With LDA, we obtain for O3 Se1 [Cmcm] (pressurized to 4 GPa) a calculated band-gap energy of 1.89 eV.
With LDA, we obtain for Cl6 Cr1 Mg1 Rb1 [P312] (NSP calculation) a calculated band-gap energy of 0.00 eV.
Calculations on Ag1 Cd1 In1 Se4 Si1 [I-4] with r²SCAN yield a calculated band-gap energy of 0.55 eV.
Calculations on Fr8 Hf1 Te8 Zr1 [Amm2] with HSE yield a calculated band-gap energy of 2.92 eV.
Calculations on C1 N6 O1 [Pnma] with HSE06+D3(BJ) yield a calculated band-gap energy of 4.88 eV.
Calculations on Ba2 La1 O6 Ta1 [R-3] ((11-20) in-plane biaxial strain of -1%) with HSE (remark: doubtful: the cells may differ in a second way, such as a distortion that only some of them made, so their differences needn't come from the stated change) yield a calculated band-gap energy of 5.11 eV.
Measurements on GaP0.75As0.25 (alloy, F-43m) find a band gap of 2.12 eV (300 K, indirect, single-crystal epitaxial film, optical measurement). Calculations on As1 Ga4 P3 [R3m] with GW (G0W0@r²SCAN) yield a calculated band-gap energy of 2.00 eV.
Calculations on AgTe2O5 [C2/c] (on the lattice of AgSe2O5) with HSE06+D3(BJ) yield a calculated band-gap energy of 0.00 eV.
With vdW-DF-C09, we obtain for F1 H1 Zn1 [Pmn2$_1$] (with the lattice vectors of MgHF) a calculated band-gap energy of 2.06 eV.
Calculations on N7 Ti5 V1 Zr1 [R3m] with HSE12 yield a calculated band-gap energy of 0.00 eV.
With mBJ, we obtain for AcCd2BiO6 [R3] a calculated band-gap energy of 2.40 eV.
Calculations on Ru2NiCu5 [P3m1] with GGA-PBEsol yield a calculated band-gap energy of 0.00 eV.
With BLYP, we obtain for Ag1 Cd1 Y2 [P4/mmm] a calculated band-gap energy of 0.00 eV.
Calculations on C4HClN2S2 [P21/c] (at 0.5 GPa) with PBEsol+D3(BJ) yield a calculated band-gap energy of 1.53 eV.
With r²SCAN+rVV10, we obtain for C2 N4 Si1 [Pn-3m] a calculated band-gap energy of 4.79 eV.
With GGA-PBEsol, we obtain for Co1 In3 [P4$_2$/mnm] a calculated band-gap energy of 0.00 eV.